First-principles data

Task: estimate the transition-state theory on rev-vdW-DF2//r²SCAN+rVV10 result for the reaction [C4H7O]* + Ru(PhEt)(Et-chd) → [C4H7O]Ru(PhEt)* + Et-chd (Ru(PhEt)(Et-chd) = (1-ethyl-1,4-cyclohexadiene)(ethylbenzene)ruthenium) at a full inhibitor layer of butanal (bound by butanal → C4H7O* + ½ H2; 5.6 per nm²) on clean TiN(100) (10 Pa gas pressure, 1.78 nm² cell) (remark: not checked against measurements; from a constrained structure, not a true saddle; with estimated vibrations).
Answer: log10 of the fraction of impinging molecules that react at 250 °C -52.3

Q: What does transition-state theory on optB88-vdW//r²SCAN+rVV10 give for the reaction GaMe3 → GaMe2* + Me* (GaMe3 = trimethylgallium) on bare Mo(110) slab (10 Pa gas pressure, 1.12 nm² cell) (remark: r2SCAN+rVV10 missed its lab check on sticking probabilities; a lower, reacted state exists; an upper limit; no saddle was found)?
A: The log10 of the fraction of impinging molecules that react at 250 °C is 0.0.